Computed values

compound	space group	case	functional	remark	result
(10-12) hexagonal MnAl2Si surface	P63/mmc, hexagonal	-	r²SCAN	-	surface energy 1.50 J/m2
rhombohedral Ca3MoO6	R-3, rhombohedral	start: r²SCAN	G₀W₀@r2SCAN	-	least direct gap by G0W0 from r2SCAN 4.58 eV; excess of the least direct gap over the band gap by G0W0 from r2SCAN 0.00 eV
orthorhombic Sr5Sb2O2	Ima2, orthorhombic	nitrogen substitutional on oxygen	the study of a defect (r2SCAN+rVV10, along one configuration coordinate)	-	defect's Huang-Rhys factor 16.1; room-temperature width of the acceptor's emission band 0.36 eV
tetragonal PdInSb	P42/mmc, tetragonal	-	r2SCAN+rVV10	-	density 8.47 g/cm³; energy above competing phases 45 meV/atom; cohesive energy 3.69 eV/atom; states at Fermi level 0.32 per eV per atom
orthorhombic V3W3B8	Pmm2, orthorhombic	-	r²SCAN	the magnetic order is undecided	magnetic moment 0.00 μB/atom
Zr2Mo3Ir	P63/mmc	(11-20) surface	the study of adsorption in BEEF-vdW (on RPBE's structures)	-	spread of the adsorption energy of H over BEEF-vdW's ensemble 0.07 eV
monoclinic ThIrH3	P21/m, monoclinic	-	r²SCAN	-	bulk modulus 124 GPa
(111) tetragonal Zr2Ge surface	I4/mcm, tetragonal	-	DFT-LDA	-	surface energy 2.22 J/m2